Q: What does r²SCAN give for Sn3Pt4ScSr2 (space group P-4m2)?
A: The wavelength (dip in reflectance) is 440 nm and the reflectance (dip in reflectance) is 41 %.

Q: What does r²SCAN give for Al2Zn2Li5 (space group P-3m1)?
A: The wavelength (dip in reflectance) is 540 nm and the reflectance (dip in reflectance) is 33 %.

Task: estimate the r²SCAN result for Hf4PtAl (space group I422).
Answer: wavelength (dip in reflectance) 450 nm and reflectance (dip in reflectance) 49 %

Task: estimate the r²SCAN result for Ga3ScY (space group Cmcm).
Answer: wavelength (dip in reflectance) 430 nm and reflectance (dip in reflectance) 39 %

Task: estimate the r²SCAN result for ScCu5Zn7 (space group Imm2).
Answer: wavelength (dip in reflectance) 400 nm and reflectance (dip in reflectance) 48 %

Q: What does r²SCAN give for Au5Y4Ca (space group P4/mmm)?
A: The wavelength (dip in reflectance) is 460 nm and the reflectance (dip in reflectance) is 28 %.

Task: estimate the r²SCAN result for Al2ZnAgLa (space group I-4m2).
Answer: wavelength (dip in reflectance) 660 nm and reflectance (dip in reflectance) 48 %

Task: estimate the r2SCAN+rVV10 result for SnIrCa (space group P4/nmm).
Answer: wavelength (dip in reflectance) 440 nm and reflectance (dip in reflectance) 38 %

Task: estimate the r²SCAN result for Y6Mg23Au (space group Fm-3m).
Answer: wavelength (dip in reflectance) 690 nm and reflectance (dip in reflectance) 64 %

Task: estimate the r²SCAN result for Pt6Ga2B (space group Fm-3m).
Answer: wavelength (dip in reflectance) 460 nm and reflectance (dip in reflectance) 51 %

Task: estimate the r²SCAN result for NbNiRhGa (space group I-4m2).
Answer: wavelength (dip in reflectance) 460 nm and reflectance (dip in reflectance) 51 %

Task: estimate the r²SCAN result for Ga5Ca3Sr2Si5 (space group P-6m2).
Answer: wavelength (dip in reflectance) 700 nm and reflectance (dip in reflectance) 33 %